DFT results

HSE06 hybrid DFT predicts that NaAg3ZrTe4 (No. 215) has a me* of 1.13 m_0. MACE-MPA-0 (machine-learned potential) gives KSbO2 (No. 15) a heat of formation of -1.68 eV atom⁻¹. r2SCAN meta-GGA gives Y4AsBi3 (Cmmm) a volumetric mass density of 7.370 g/cm3, an average nearest-neighbor distance ⟨dNN⟩ of 3.052 Å, an a-axis length of 8.791 Å, a lattice parameter b of 12.40 Å, a c of 4.371 Å and a mean interatomic distance between bismuth and its 6 nearest neighbouring atoms of 3.133 Å. DFT (PBEsol) gives PdAuAg (No. 107) an elastic Debye temperature θD of 232.0 K. HSE06 hybrid DFT gives WTi2Si6 (No. 21) an average DOS within approximately ±0.2 eV of the Fermi level of 0.195 states/eV per atom. r2SCAN meta-GGA predicts that VIr (No. 63) (remark: doubtful) has an electron-phonon interaction constant lambda of 0.308 and an electronic mean free path at T = 300 K of 12.75 nm. PET-OMat-S (machine-learned potential) gives Hf2TaMo3 (P4mm) (remark: without LO-TO splitting) an ω_max(Γ) of 253 cm-1. AM05 gives LaPdSb (No. 216) (remark: without LO-TO splitting) an ω_max(Γ) of 148 cm-1. rVV10 gives Cr2IrAu5 (No. 139) (remark: doubtful: it includes the strain energy of another functional's geometry) a heat of formation of 0.19 eV atom⁻¹. MACE-MPA-0 (machine-learned potential) gives Na2SiP2 (No. 72) (remark: without LO-TO splitting) an ω_max(Γ) of 443 cm-1. OFR2 gives Ni2SnIn (No. 123) a heat of formation of -0.06 eV atom⁻¹. HSE06 hybrid DFT predicts that La6Te4SO (No. 12) (P = 8 GPa) has an average DOS within approximately ±0.4 eV of the Fermi level of 0.403 states/eV per atom. r2SCAN+D3(BJ) predicts that Hf2SnSSe5 (No. 8) has a computed band-gap energy of 0.32 eV. PET-OMAD-S (machine-learned potential) predicts that Ge3Si6C (No. 160) has a compression modulus of 90 GPa. DFT (PBEsol) predicts that Mg2Al (No. 194) has an ab-plane electron-phonon resistivity at 300 K of 7.696 micro-ohm cm, a ρph(300 K) along c of 5.368 micro-ohm cm, an electron-phonon interaction constant lambda of 0.470 and an electronic mean free path at T = 300 K of 12.95 nm. WC predicts that CdInGaSiO6 (No. 146) has a heat of formation of -1.88 eV atom⁻¹.